Task: estimate the r²SCAN result for trigonal O4 Sc1 V2 (space group #144).
Answer: V/N 10.9 Å³/atom

Q: What does GGA-PBEsol give for Zn3Re4Si5O6N10 (space group R3m)?
A: The density is 8.06 g/cm^3 and the signed distance to the hull of all other phases (positive above) is 97 meV/atom.

Q: What does r²SCAN give for orthorhombic Cs1 Mo1 N16 Si8 Ta3 (space group #25)?
A: The calculated band-gap energy is 0.00 eV.

Task: estimate the r²SCAN result for tetragonal Pd1 Ru1 Te1 Zn1 (space group #115).
Answer: V/N 19.8 Å³/atom

When Mg1 O1 (cubic, Fm-3m) is measured, the cohesive energy is 5.17 eV per atom (atomization enthalpy at 298 K, thermochemical cycle). When Mg1 O1 (periclase, Fm-3m) is measured, the density is 3.6 g/cm³ (298 K).
Q: What does r²SCAN give for hexagonal Mg1 O1 (space group #194)?
A: The density is 3.57 g/cm^3 and the cohesive energy (E_coh) is 5.18 eV per atom.

Q: What does r²SCAN give for Ca4YNi8Si2 (space group I41/a)?
A: The V/N is 15.4 Å³/atom.

Q: What does r²SCAN+rVV10 give for the point defect V_Cu[0] in cubic Cu3 Ta1 Te4 (space group #215) (Cu-rich regime)?
A: The defect formation enthalpy ΔHf is 0.97 eV.

Task: estimate the r²SCAN+U, scaled to measurement result for monoclinic Ca2 Ga2 La1 O8 Y1 (space group #11) (ion: Mn2+).
Answer: Mn²⁺ luminescence energy from r2SCAN+U 1.81 eV

Task: estimate the r²SCAN result for the (110) surface of BaTiSb2 (space group I-42d) (remark: on (110), next to Ba and Ti).
Answer: dissociative adsorption barrier of gas-phase H₂ (r2SCAN) 0.25 eV and EFS(H₂ dissociation, adjacent fragments, r²SCAN) -0.23 eV

Task: estimate the r²SCAN+rVV10 result for rhombohedral C2 Pa1 Th1 (space group #166).
Answer: magnetic moment per atom 0.00 Bohr magnetons per atom

Task: estimate the r²SCAN+rVV10 result for rhombohedral F1 Ga2 I1 La5 Ni3 Si3 (space group #160) (remark: the magnetic order is undecided).
Answer: magnetic moment per atom 0.02 Bohr magnetons per atom

As measured, Be3N2 (P63/mmc) has a density of 2.71 g/cm³ (β, hexagonal, theoretical density).
Q: What does r²SCAN give for hexagonal Be₃N₂?
A: The density is 2.70 g/cm^3, the signed distance to the hull of all other phases (positive above) is 31 meV/atom and the cohesive energy (E_coh) is 5.38 eV per atom.

Task: estimate the r²SCAN result for the point defect V_C[0] in rhombohedral C2 Ce1 Zr1 (space group #166).
Answer: M_tot(with vacancy) − M_tot(pristine) 1.03 μB

Task: estimate the the study of doping limits (r²SCAN, against HSE06's band edges) result for trigonal Cd1 O6 Sb2 (space group #149).
Answer: n-type dopability limit below the conduction-band minimum (CBM) -1.17 eV and p-type doping limit above the VBM 1.90 eV

Q: What does r²SCAN give for monoclinic C3 Ta1 Ti5 (space group #12)?
A: The V/N is 13.3 Å³/atom.

Q: What does r²SCAN give for YSb3Si4As16Te12 (space group P1)?
A: The shear modulus is 8 GPa and the modulus of elasticity in tension is 21 GPa.

Q: What does a learned potential, on slabs that it relaxed and DFT didn't give for tetragonal Hf1 O4 Si1 (space group #141)?
A: The average surface energy of the equilibrium crystal shape from slabs relaxed with a machine-learned potential rather than DFT is 1.59 J m⁻², the fractional contribution of the dominant facet family to the Wulff surface area, using MLFF-relaxed rather than DFT-relaxed slabs is 49 %, the flatness of the equilibrium crystal shape from slabs relaxed with a machine-learning potential rather than DFT is 1, the elongation of the Wulff polyhedron based on surface slabs relaxed by a machine-learned force field instead of DFT is 1.56 and the ECS sphericity from MLFF-relaxed slabs without DFT relaxation is 0.88.

Q: What does r²SCAN give for NaNdO2 (space group I41/amd)?
A: The E_f is -2.87 eV per atom.

Q: What does r²SCAN give for tetragonal Ag1 H1 Zr1(101) surface (space group #129)?
A: The work function Φ is 4.03 eV.

Q: What does r²SCAN give for Ga4O5 (space group P-1) (no spin)?
A: The E_f is -1.82 eV per atom.

Q: What does r²SCAN+rVV10 give for Hf2TlN (space group P63/mmc)?
A: The V/N is 16.8 Å³/atom.

Q: What does r²SCAN give for cubic Al1 Mo1 Re2 (space group #225)?
A: The magnetic moment per atom is 0.00 Bohr magnetons per atom.

Q: What does r²SCAN give for SrCa3Lu8O16 (space group Pmn21)?
A: The magnetic moment per atom is 0.00 Bohr magnetons per atom.

Task: estimate the r²SCAN, against HSE06's band edges result for the point defect Naᵢ in cubic Hf3 O8 Si1 (space group #215).
Answer: donor level below the CBM 0.83 eV and energy separation between the deepest defect level and the nearest band edge 0.83 eV